Calculated properties

AuMnSb (#119); PET-OMat-S (machine-learned potential); elastic Debye temperature: 118.1 K